crystal  symmetry  case  method  remark  result
wurtzite GaN  P63mc  B on Ga's site next to a vacancy of Ga, net spin 2 μB at charge -1 and 1 μB at charge -2  HISS + one-dimensional multiphonon theory with HSE06 coupling  from an extrapolated curve; such values missed their lab check badly, and real capture can be far faster  electron trapping cross-section at 300 K, direct multiphonon mechanism, trap charge -1 before capture 2.5e-22 cm²
β-Si3N4  -  Se_N, at the N site with 3 Si neighbors (average distance 1.74 Å), spin moment 0 μB in the +1 charge state and 1 μB in the 0 charge state, with the 0 charge state in a metastable structure  HISS + one-dimensional multiphonon theory with HSE06 coupling  one charge is never the lowest (negative U); from an extrapolated curve; near or past the s-wave limit, so it only shows fast capture; such values missed their lab check badly, and real capture can be far faster  electron trapping cross-section at 300 K, direct multiphonon mechanism, trap charge +1 before capture 1.6e-12 cm²
monoclinic HfO2  P21/c, monoclinic  Ta_i, spin-polarized, total moment 1 μB at charge state +4 and 0 μB at charge state +3  HISS + one-dimensional multiphonon theory with HSE06 coupling  the spin is unsure; an unsure charge correction; other routes probably dominate; such values missed their lab check badly, and real capture can be far faster  electron trapping cross-section at 300 K, direct multiphonon mechanism, trap charge +4 before capture 4.9e-24 cm²
diamond cubic Si  Fd-3m, cubic  Li_i–V_Si, spin-polarized, total moment 3 μB at charge state 0 and 2 μB at charge state -1  r²SCAN + one-dimensional multiphonon theory with HSE06 coupling  the spin is unsure; from an extrapolated curve; such values missed their lab check badly, and real capture can be far faster  electron trapping cross-section at 300 K, direct multiphonon mechanism, trap charge 0 before capture 8.1e-19 cm²
α-quartz SiO2  -  Au_Si, spin-polarized, total moment 0 μB at charge state -1 and 1 μB at charge state -2  r²SCAN + one-dimensional multiphonon theory with HSE06 coupling  a lower electronic state was found; one vibration describes it poorly; other routes probably dominate; the repulsion is overstated; such values missed their lab check badly, and real capture can be far faster  electron trapping cross-section at 300 K, direct multiphonon mechanism, trap charge -1 before capture 2.7e-23 cm²
4H-SiC  -  V_Si–F_C, hk pair with h on the Si sublattice and k on the C sublattice, net magnetic moment 1 μB when the charge is +2 and 2 μB when it is +1  DD-r²SCAN + one-dimensional multiphonon theory with HSE06 coupling  may be a broken-symmetry spin state; such values missed their lab check badly, and real capture can be far faster  direct multiphonon hole capture cross-section at 300 K, charge state +1 4.2e-20 cm²
Si2N2O  Cmc21  vacancy of N, net spin 1 μB at charge 0 and 0 μB at charge -1  HISS + one-dimensional multiphonon theory with HSE06 coupling  the same atoms are lower as another defect; such values missed their lab check badly, and real capture can be far faster  electron trapping cross-section at 300 K, direct multiphonon mechanism, trap charge 0 before capture 1.8e-20 cm²
monoclinic Ga2O3  -  V_Ga, at the Ga site with 4 O neighbors (average distance 1.84 Å), spin moment 2 μB in the -1 charge state and 1 μB in the -2 charge state, with the -2 charge state in a metastable structure  DD-r²SCAN + one-dimensional multiphonon theory with HSE06 coupling  one charge is never the lowest (negative U); the host also self-traps holes; from an extrapolated curve; other routes probably dominate; such values missed their lab check badly, and real capture can be far faster  direct multiphonon hole capture cross-section at 300 K, charge state -2 4.2e-20 cm²
sapphire (Al2O3)  -  Os_Al, spin-polarized, total moment 2 μB at charge state +1 and 1 μB at charge state 0  r²SCAN + one-dimensional multiphonon theory with HSE06 coupling  from an extrapolated curve; other routes probably dominate; such values missed their lab check badly, and real capture can be far faster  direct multiphonon hole capture cross-section at 300 K, charge state 0 1.8e-21 cm²
ZnGaInO4  P2/m, monoclinic  Se_O, cation-ordered model, O sublattice site surrounded by 2 Ga + 2 Zn at 2.03 Å on average, spin moment 1 μB at charge +1 and 0 μB at charge 0, higher-energy local minimum at charge 0  r²SCAN + one-dimensional multiphonon theory with HSE06 coupling  one charge is never the lowest (negative U); depends on where the coupling is taken; such values missed their lab check badly, and real capture can be far faster  direct multiphonon hole capture cross-section at 300 K, charge state 0 4.6e-15 cm²